Simulation summary

According to DFT-HSE06, carbon replacing nitrogen (C$_{N}$) in wurtzite AlN (No. 186) (charge +2, spin 1/2, about Cs symmetry, nucleus: Al with 4 N at 1.86 to 2.01 Å, 3.02 Å from the atom with the most spin, mean of 2 alike) (remark: this charge is never the stable one; the ground state is unsure; the isotropic part lacks core polarization) has a smallest-magnitude principal value of the ²⁷Al hyperfine tensor of 20.0 MHz, an intermediate-magnitude principal value of the ²⁷Al hyperfine tensor of 20.7 MHz and a ²⁷Al principal hyperfine constant A$_{ii}$ (largest in magnitude) of 29.9 MHz. At the HSE06 ΔSCF on r2SCAN+rVV10 geometries level, an O atom (in C3H7O2; bonded to C, and to Si of the surface) of reacted EtCOOH (turned into C3H7O2 (with H from the slab, on Si)) on (2×1)-reconstructed Si$_{0.5}$Ge$_{0.5}$(100) with each dimer atom capped by a single H (adsorbed at an areal density of 0.82/nm²) (remark: not checked against measurements; one random arrangement of the alloy; other products may be lower) shows a core-level O 1s binding-energy shift (relative to O bonded to C in gaseous EtCOOH) of -1.71 eV. According to DFT-r2SCAN, R3m-phase InGaZnO$_4$ doped on the In site at Ge/(Ge + In) = 11.1 at.% (1.4×10²¹ Ge atoms/cm³) (layered Ga/Zn ordering, periodically repeated neutral impurities, r2SCAN lattice of the pure host crystal, spin-orbit coupling not included) (remark: the same calculation in HSE06 missed its lab check) has a c-axis electron conductivity mass of the pristine host under equivalent rigid-band n-type doping of 0.519 m_0 and a free-carrier optical mass for light polarized perpendicular to c (rigid-band host, equal electron concentration) of 0.444 m_0. At the RPBE//rev-vdW-DF2 level, SiF$_2$I$_2$ adsorbed on CsCl-type RuSi(110) with Ru/Si termination (remark: the same calculation in rev-vdW-DF2 missed its lab check; an adsorbed state has a lower form, perhaps behind a barrier) shows an adsorption energy E$_{ads}$ (negative = bound) of 0.28 eV and a formation energy (gas-phase reference states: HF, SiH$_4$, HI, H$_2$) of -3.09 eV. At the LAK on r2SCAN geometries level, an O atom (bonded to 3 In and 1 Zn; 2.89 Å from the defect) at interstitial H (charge +1; as a hydroxyl; nearest metals Zn at 2.5 Å, Zn at 2.7 Å, Ga at 2.8 Å, In at 2.8 Å and In at 2.9 Å) in amorphous 2:2:1 indium-gallium-zinc oxide (remark: such values missed their lab check; a learned potential made the glass) shows a ¹⁷O NMR quadrupolar coupling parameter C_Q of 1.32 MHz. According to transition-state theory on ωB97M-V//r2SCAN+rVV10, the ligand transfer F* + SiHCl(CH3)2 → H* + SiFCl(CH3)2, which hands H to a top Zn atom (originally bonded to 4 F and 1 O) on fluorinated hexagonal wurtzite (P6_3mc) ZnO(10-10) with 11.9 F/nm² (1.34 nm² supercell) (remark: r2SCAN+rVV10 missed its lab check on barriers; other bonds change too; the surface is metastable, as it has a lower form) has a log10(rate/s⁻¹) per free site, from the gas at 1 Torr and 150 °C of -0.8, a log10(rate/s⁻¹) per free site, from the gas at 1 Torr and 250 °C of -0.6, a log10(rate/s⁻¹) per free site, from the gas at 1 Torr and 350 °C of -0.4, a log10 of the surface reaction rate constant in s⁻¹ at 150 °C, from the adsorbed state of 5.1, a log10 of the surface reaction rate constant in s⁻¹ at 250 °C, from the adsorbed state of 6.5 and a log10 of the surface reaction rate constant in s⁻¹ at 350 °C, from the adsorbed state of 7.4. According to B2GP-PLYP-D3(BJ)//ωB97X-D3(BJ), the gas-phase dissociative ionization e⁻ + Ge2H4 → GeH2⁺ (as loosely held pieces) + GeH2 + 2 e⁻ (parent molecule: digermene) (remark: not checked against measurements) has a thermodynamic threshold energy at 0 K of 10.68 eV. According to HSE06 on r2SCAN geometries, a Ga atom (bonded to 4 O; 3.56 Å from the defect) at an O vacancy holding two H (charge +2; as one H on metal and a hydroxyl; the missing O was bonded to 1 In, 1 Ga and 2 Zn; nearest metals Ga at 1.7 Å, Zn at 2.1 Å, Zn at 2.3 Å, In at 2.8 Å and Ga at 3.5 Å) in amorphous 1:3:2 indium-gallium-zinc oxide (remark: such values missed their lab check; a learned potential made the glass) has a ⁷¹Ga QCC (C_Q) of 7.0 MHz. At the LAK on r2SCAN geometries level, a Zn atom (neighbours O at 1.91, 1.96, 1.99 and 2.03 Å; nearest metal Zn at 2.94 Å; 4.34 Å from the defect) at an O vacancy (charge +1; the missing O was bonded to 1 Ga and 3 Zn; nearest metals Ga at 2.0 Å, Zn at 2.2 Å, Zn at 2.3 Å, Zn at 2.7 Å and Zn at 3.3 Å) in amorphous Ga-Zn mixed oxide with a molar Ga-to-Zn ratio of 1:2 (remark: not checked against measurements; a learned potential made the glass; the isotropic part lacks core polarization; this form is never the stable one in HSE06) shows a ⁶⁷Zn isotropic hyperfine parameter A$_{iso}$ of 10.1 MHz, a zinc-67 principal hyperfine parameter A of smallest magnitude of 9.2 MHz, a ⁶⁷Zn hyperfine coupling A$_{yy}$ (intermediate-magnitude principal value) of 9.8 MHz and a ⁶⁷Zn HFC tensor principal value of greatest magnitude of 11.4 MHz. At the B2GP-PLYP-D3(BJ)//ωB97X-D3(BJ) level, the gas-phase dissociative ionization e⁻ + AlCl(OMe) → Al(OMe) + Cl⁺ + 2 e⁻ (remark: not checked against measurements) shows a thermodynamic threshold energy at 0 K of 15.86 eV. According to LAK on r2SCAN geometries, GaAs (F-43m) with S on 3.12% of the As sites (6.9×10²⁰ cm⁻³) (periodic array of neutral dopants, at the undoped r2SCAN lattice, no spin-orbit coupling) (remark: not checked against measurements) has an E$_c$(L) − E$_{CBM}$ in the undoped host of 0.269 eV and a change with doping in the height of the L valley above the conduction band edge of 0.144 eV. According to LC-ωPBE-D3(BJ)/SMD//B3LYP-D4, hydrolysis of the Si–Si bond in the SiGe cluster model Si(GeH$_3$)(SiH$_3$)(OH)-SiH$_3$ in aqueous solution (direct mechanism in pure water, no adduct, 3 extra explicit H2O) (remark: this method missed its lab check) has a ΔG‡(25 °C, largest rise from reactants or any earlier minimum) of 122.9 kJ/mol and a log10 of the per-bond transition state theory rate in s⁻¹ at 25 °C in pure H2O of -8.7. At the DFT-r2SCAN level, an interstitial N$_2$ molecule in 10:1:1 amorphous In-Ga-Zn oxide (ratio In:Ga:Zn) (molecular N$_2$, no metal in the first coordination shell of either N, defect in the 0 state) (remark: a learned potential made the glass) shows a distance between the two bonded nitrogen atoms of 1.098 Å, a highest harmonic vibrational frequency of the defect atoms (host fixed) of 2337 cm^-1 and a mean QTAIM charge of those N atoms of -0.06 e. According to DFT-HSE06, interstitial Ti in 4H-SiC (P63mc) (in its lowest form at each charge) (remark: the spin is unsure; not checked against measurements) has a relaxation volume of the defect with charge 0 of 12.4 Å3, a rate of change of formation energy with (001) in-plane biaxial tensile strain at charge 0 of -470 meV/%, a dE_f/dε for uniaxial stress ∥ [100] (ε > 0 in tension, q = 0, min. over orientations) of -240 meV/% and a highest slope of formation energy vs. tensile strain among defect orientations, uniaxial stress along [100], charge 0 of -159 meV/%. At the LAK + defect scattering theory level, interstitial boron (B$_{i}$) in Rh (No. 225) shows a Δρ$_0$/c in the dilute limit of 1.36 μΩ cm per at.%. According to ωB97X-D3(BJ), gaseous HfCl3(NCO)⁻ (doublet, anion of: trichloro(isocyanato)hafnium) has a Hirshfeld charge q(Hf) of 0.44 e, a per-atom Cl Hirshfeld charge of -0.33 e, a Hirshfeld charge on the isocyanato ligand of -0.46 e, a Hirshfeld spin on Hf of 0.84, a Hirshfeld spin population on each Cl atom of 0.04 and a Hirshfeld spin population on the isocyanato ligand of 0.05. At the HSE06 on r2SCAN geometries level, an In atom (bonded to 6 O; 3.72 Å from the defect) at interstitial H (charge +1; as a hydroxyl; nearest metals Zn at 2.3 Å, In at 2.6 Å, In at 2.8 Å, In at 2.9 Å and Zn at 3.2 Å) in amorphous In-Zn mixed oxide with a molar In-to-Zn ratio of 1:2 (remark: such values missed their lab check, which had only other elements; a learned potential made the glass) shows a C_Q(¹¹⁵In) of 335 MHz. According to rev-vdW-DF2, the reaction Ru(chd)(CO)3* → Ru(CO)3* + chd* on Ru(0001) precovered with 1.3 chd per nm² (1.59 nm² cell, chd: 1,3-cyclohexadiene) (remark: the search may have missed a lower arrangement of the layer) has a Ru-C bond length in the transition state (breaking bond) of 2.78 Å, a transition-state imaginary-mode wavenumber with immobile slab atoms, sign dropped of 117 cm^-1, a net Bader charge of the adsorbate at the transition state of -1.55 e and a zero-point energy correction to the forward activation energy of -0.20 eV. According to rev-vdW-DF2, the band of the Si-O stretch of OH bonded to Si (mixed with the motion of the slab's own bonds; the lower in wavenumber of 2 such; one mode per cell) at the reacting site before the step O-H* + O-Hf(C5H5)(NMe2)2* → (O)2Hf(C5H5)(NMe2)* + HNMe2 (earlier: HfCp(NMe2)3 binds at O-H and loses NMe2 as HNMe2) on amorphous SiO$_2$ with 4.1 OH/nm² (1.5 nm² surface cell) (remark: such values missed their lab check in r2SCAN+rVV10; one small patch, and a learned potential made the glass) has a harmonic frequency of 895 cm^-1. According to HSE06-D3(BJ)//r2SCAN+rVV10, an inhibitor layer of ethanol (bound by EtOH + OH* → C2H5O* + H2O) on amorphous HfO2 with 6.7 OH per nm² (1.19 nm² cell) (remark: r2SCAN+rVV10 missed its lab check on layers' densities and losses; one patch of a glass that a learned potential made) has an incremental reaction energy per molecule from 0 to 0.8 molecules per nm² of -0.18 eV, an incremental reaction energy per molecule from 0.8 to 1.7 molecules per nm² of -0.28 eV, an incremental reaction energy per molecule from 1.7 to 2.5 molecules per nm² of -0.17 eV, an incremental reaction energy per molecule from 2.5 to 3.3 molecules per nm² of -0.16 eV, an incremental reaction energy per molecule from 3.3 to 4.2 molecules per nm² of -0.10 eV and an incremental reaction energy per molecule from 4.2 to 5 molecules per nm² of -0.17 eV. At the DLPNO-CCSD(T)/CBS//B3LYP-D4 plus ωB97M-V/SMD solvation level, the aqueous-phase oxidation of SiH$_2$(GeH$_3$)-GeH$_3$ (a model cluster for SiGe) with H$_2$O$_2$ at the Si-Ge bond (with 3 extra water molecules treated explicitly, 1 mol L⁻¹ etchant, oxidation via a multistep mechanism) (remark: this method missed its lab check; in ωB97M-V/SMD it lies below a neighboring minimum, so is no barrier from that side) shows a ΔG$_{TS1}$ vs. isolated reactants (Si–O bond making plus 2 H transfers, T = 25 °C) of 113.6 kJ/mol. According to r2SCAN with semicore states, a Ga atom (bonded to 4 O at 1.79 to 1.89 Å) in amorphous 5:1:6 indium-gallium-zinc oxide (no defects, quench #3) (remark: such values missed their lab check; a learned potential made the glass) has a ⁷¹Ga QCC (C_Q) of 34.4 MHz. At the r2SCAN with a full core hole level, an O atom (neighbours Ga at 1.99 Å (which has 5 O), In at 2.11 Å (6 O), In at 2.15 Å (6 O), In at 2.24 Å (6 O)) in amorphous 3:1:1 indium-gallium-zinc oxide (pristine structure from quench run 4, 1 eV line broadening, absolute energy scale set by the measured peak of ZnO) (remark: not checked against measurements; a learned potential made the glass) shows an O K-edge XAS peak cross-section (1st of 2 peaks) of 1.34 Mb and a peak absorption cross section at the oxygen K edge (2nd peak out of 2) of 0.89 Mb. According to DFT-r2SCAN, interstitial Ag in hexagonal La2O3 (P-3m1) (in the lowest form on its migration path) (remark: not checked against measurements) has a lowest principal value of the force dipole tensor at defect charge q = +1, Fermi level at the top of the valence band (positive when it dilates the crystal) of 8.1 eV, an elastic dipole P$_{mid}$ (intermediate eigenvalue, positive for outward expansion of the crystal), charge +1, E$_F$ = VBM of 8.1 eV and a most positive principal value of the elastic dipole tensor for charge state +1, Fermi level pinned at the VBM (positive for an expansive defect) of 9.3 eV. At the DFT-r2SCAN level, an O-vacancy defect near the Hf$_{0.5}$Zr$_{0.5}$O$_2$(100) (orthorhombic)/SiO$_2$ (amorphous) interface (0.6 Å into the amorphous SiO2 from interface 1, total charge 0, reaction: among the atoms of the O vacancy + H2, a step that breaks Zr-H, Hf-H and Si-H and forms Zr-H, Hf-H and Si-H) (remark: one path at one site in one model; a more direct path may be much lower; not checked against measurements) shows a ΔE‡ (forward) of 1.74 eV and a reverse activation energy of 1.74 eV. According to r2SCAN+rVV10, the etch step (*Ge)2(*GeH)GeF + HF(g) + NH3(g) → (*Ge)2GeF2 + *GeH2 + NH3(g) (HF breaking the Ge-Ge dimer bond, with NH3 as the proton's relay) on Ge(100)-(2×1):H with one H per dimer atom (cell area 1.28 nm²) has a shift in the out-of-plane dipole per cell relative to the pre-step surface (positive toward vacuum, after reaction and loss of any volatile product) of -0.03 e Å. At the optB88-vdW//rev-vdW-DF2 level, breakdown of Mo(PF$_2$)(PF$_3$)$_3$ already adsorbed on molybdenum (110) into Mo(PF$_2$)(PF$_3$)$_2$* and PF$_3$* (remark: the same calculation in rev-vdW-DF2 missed its lab check; no saddle, as the path falls straight to the products) shows a forward barrier on the proposed reaction coordinate, measured from the adsorbed reactant of 0.23 eV. At the PBE0-D3(BJ)//ωB97X-D3(BJ) level, the gas-phase dissociative ionization e⁻ + Sn(nBu)Cl3 → SnCl3⁺ + nBu + 2 e⁻ (remark: not checked against measurements) shows a thermodynamic threshold energy at 0 K of 11.43 eV. According to ωB97M-V/C-PCM//B3LYP-D4, the SiH(SiH$_3$)$_2$-H + Br$_2$ reaction (aqueous Si-H oxidation, cluster model of Si) (concerted oxidation with 3 additional explicit waters, etchant concentration 1 mol L⁻¹) (remark: this method missed its lab check; no saddle was found, so a constrained structure stands in for it) has a Gibbs energy of the transition state relative to the separated reactants (Si-O forms, H-Br forms, Si-H breaks, Br-Br breaks and H transfer, 25 °C) of 47.9 kJ/mol. According to DFT-HSE06, interstitial H near the interface of SiO2 on Si(110) (0.2 Å into the Si from interface 1, bonded to 1 Si at charge +1, bonded to 1 Si at charge -1) (remark: one site in one model; this method missed its lab check) has an a$_{iso}$ (29Si, atom with the most spin, q = 0) of -352.0 MHz. At the DFT-PBEsol level, Zn on the Al site at the (112)[1-10] symmetric tilt grain boundary in θ-CuAl$_2$ (one solute per 0.83 nm² of boundary area) (remark: not checked against measurements) shows a segregation energy at the most stable site, relative to a substitutional site in bulk CuAl$_2$ (negative = favorable segregation) of -0.32 eV. At the DFT-r2SCAN level, interstitial boron (B$_{i}$) in diamond cubic Si (No. 227) (energetically preferred configuration in each charge state) shows a lowest principal value of the force dipole tensor at defect charge q = -1, Fermi level at the top of the valence band (positive when it dilates the crystal) of -7.2 eV, an elastic dipole P$_{mid}$ (intermediate eigenvalue, positive for outward expansion of the crystal), charge -1, E$_F$ = VBM of -6.4 eV and a most positive principal value of the elastic dipole tensor for charge state -1, Fermi level pinned at the VBM (positive for an expansive defect) of 14.8 eV.